Simulation summary

crystal, space group, case, theory, remark, result
"S-substituted AlN (P63mc, N-site dopant fraction 2.78%, dopant concentration 1.3×10²¹ cm⁻³)", -, "periodic charge-neutral dopants, lattice of the undoped crystal from r2SCAN, site point group m, no spin-orbit coupling", LAK on r²SCAN geometries, not checked against measurements, "ΔE_VBM (doped minus undoped, host cores aligned) -0.038 eV; retained spectral weight at the valence band maximum (VBM) 98 %; VBM weight on S 2.6 %; valence-band-edge spin splitting ΔE_v (minority − majority) 0.013 eV; doping-induced conduction band edge shift (aligned at the host cores) 0.024 eV; spectral weight retained by the conduction band edge 77 %"
diamond cubic Si, Fd-3m, "Au on Si's site next to S on Si's site, in its lowest form at each charge", DFT-r2SCAN, -, "minimum principal component of the elastic dipole tensor, charge state -1, Fermi level at the valence band maximum (positive for expansion) 0.6 eV; second-largest principal value of the elastic dipole tensor P_ij at q = -1 with the Fermi level at the valence band edge (positive sign for expansion) 1.5 eV; highest elastic dipole principal value for the defect with charge -1, Fermi level at the top of the valence band (expansion positive) 1.5 eV"
zinc-doped InAlP2 (P-4m2) with [Zn_In] = 1.4×10²¹ cm⁻³ (12.5% of that sublattice), -, "ordered alloy, neutral dopants in a periodic supercell, undoped r2SCAN lattice parameters, without SOC", HSE06 on r²SCAN geometries, not checked against measurements, "rms hole–defect scattering matrix element of the dopant multiplied by supercell volume Ω, for q = 0.78 Å⁻¹ at 0.21 eV from the valence band maximum 42 eV Å³"
amorphous-phase TiSi2O6, -, one Xe atom, r²SCAN on r²SCAN+rVV10 geometries, not checked against measurements; a learned potential made the glass, "permeation energy barrier ΔE_perm (top of the easiest pathway through the glass, with the free gas as zero), median value for 5 cells 3.13 eV"
Rh interstitial in a-SnO2, -, "in charge state +3, mean value across supercells", PBEsol on r²SCAN geometries, not checked against measurements; a learned potential made the glass; charge or spin leaves the guest in some cells, migration barrier over 10 Å from the lowest-energy site 4.29 eV
alpha-Al2O3, R-3c, "Ni on Al's site, charge 0, spin 1/2, about C1 symmetry, nucleus: O with 3 Al at 1.88 to 2.00 Å and 1 Ni at 1.89 Å, 1.89 Å from the atom with the most spin", DFT-HSE06, -, ¹⁷O hyperfine coupling (A_xx + A_yy + A_zz)/3 0.86 MHz; A_dip(¹⁷O) (A∥ = A_iso + 2A_dip) 5.42 MHz; eQV_zz/h at the ¹⁷O nucleus -4.97 MHz; asymmetry parameter η 0.66; net spin within the atom's Voronoi cell -0.041 electrons; integrated s spin density inside the atomic PAW sphere -0.001 electrons
homogeneous gas-phase protolytic reaction between HfCl2F2 and HF producing HfClF3 and HCl, -, -, ωB97X-D3(BJ), -, r(Hf–Cl) of the reacting bond in the first reactant 2.33 Å; MBO(Hf–Cl) for the reacting bond in the first reactant 1.11; Hirshfeld partial charge on the Hf atom of the first reactant 0.86 e; H–F interatomic distance for the bond undergoing reaction in the second reactant 0.93 Å; H–F Mayer bond order in the second reactant (reacting bond) 0.97
substitutional C on an O site near the amorphous Al2O3/amorphous InGaZn4O7 interface, -, "z = 6.6 Å into amorphous InGaZn4O7, with z = 0 at interface 1", DFT-HSE06, one site in one model; one charge is only metastable; the glass itself may hold the carrier; includes a wider rearrangement of the stack; an unsure charge correction; this method missed its lab check, "E(+4/+3) − E_V, with E_V of amorphous InGaZn4O7 2.95 eV"